Compound  System  Theory  Remark  Rice-Wang change in work of separation per solute atom, solute at its most stable site on either fracture surface (negative if embrittling) [eV]
Si substituting for Ta at the (11-21) twin boundary in WC-type TaN  one solute atom per 0.66 nm²  PBEsol  not checked against measurements  -2.40